DFT results

Task: estimate the r²SCAN+U result for Ba1 Mn1 O5 Ta1 in C2/m, No. 12.
Answer: atomic volume 12.8 Å³/atom